First-principles data

At the HSE12 level, Nb6CN2 in P312 shows a bulk modulus B of 287 GPa. According to SevenNet-0+D3(BJ) (machine-learned potential), triclinic Ag₄Sn₂Se₃STe₂ in P1, triclinic has a bulk modulus B of 45 GPa. At the PET-OMat-S (machine-learned potential) level, ZrTiZnIn in P4mm shows a bulk modulus B of 95 GPa. At the DFT (PBEsol) level, cubic Mg₆ZnAl in Pm-3, cubic shows a bulk modulus B of 44 GPa. According to PET-OMAD-S (machine-learned potential), cubic Cu₂P in Fm-3m, cubic has a bulk modulus B of 127 GPa. At the DFT (PBEsol) level, tetragonal Co₂ZrGe₂ in I4/mmm, tetragonal shows a bulk modulus B of 179 GPa. According to DFT (PBEsol), tetragonal Nb₄CN in I-4m2, tetragonal has a bulk modulus B of 214 GPa. At the PET-OMAD-S (machine-learned potential) level, triclinic In₂Al₃GaP₆ in P1, triclinic shows a bulk modulus B of 76 GPa.